At the HSE06 level, neutral antisite Sn on the Si sublattice (Sn_Si) (next to 2 Ge and 2 Si) in orthorhombic ordered Si0.5Ge0.25Sn0.25 [I212121] (32-atom cell) shows a calculated widest band gap in the vicinity of the Fermi level of 0.790 eV and a calculated energy gap between occupied and unoccupied states of 0.790 eV.
At the r²SCAN+D3(BJ)-ATM level, Sb substituting for Cd in H2Cd2SO6 [C2/c] (12.5% Sb) shows a calculated widest band gap in the vicinity of the Fermi level of 2.926 eV and a calculated energy gap between occupied and unoccupied states of 0.000 eV.
At the r2SCAN level, a C substitutional on O (C_O) in cubic IrO2 [Pa-3] (1 in 16) shows a density of states within about 0.4 eV of the Fermi energy of 0.567 states/eV per atom.
According to PBEsol, tetragonal Ag4Au5Pt [P4/mmm] has an average volume per atom of 17 Å³/atom.